DFT results

PET-MAD-S 1.6 (machine-learned potential) run on orthorhombic RuPtCu2Al8 (space group C222, No. 21), -2.25% biaxial strain in the (001) plane, other dimensions held finished: total energy per atom referenced to zero strain = 13.23 meV/atom, half-trace of the in-plane stress tensor (compression negative) = -6.549 GPa
PBEsol run on ZrTiSnSe6, 2D sheet, +1.2% biaxial strain in its plane finished: EA = 5.42 eV
SevenNet-l3i5+D3(BJ) (machine-learned potential) run on tetragonal In2PAs (space group P-4m2, No. 115), -1% uniaxial strain along [001] finished: total energy per atom referenced to zero strain = 0.511 meV/atom, uniaxial tensile stress (negative in compression) = -0.596 GPa
PBE run on monoclinic InAl3O6 (space group Pm, No. 6) finished: mean distance between the indium site and the 5 closest atoms = 2.098 Å
r2SCAN run on HfSnTi2O8 (space group P2) finished: conduction-band effective mass = 1.36 m_0
LDA run on tetragonal La2MoSbSe2 (space group P-4m2, No. 115), at 3 GPa finished: DOS within ~0.2 eV of E_F = 0.729 states/eV per atom
r2SCAN run on monoclinic HfZrO4 (space group Pc, No. 7), +2% biaxial strain in the (100) plane, other dimensions held finished: conduction-band effective mass = 1.39 m_0
SevenNet-l3i5 (machine-learned potential) run on trigonal Sc2InGaSe6 (space group P-3m1, No. 164) finished: c11 = 60.42 GPa, c12 = 61.46 GPa, c13 = 28.38 GPa, c33 = 97.82 GPa, c44 = 17.87 GPa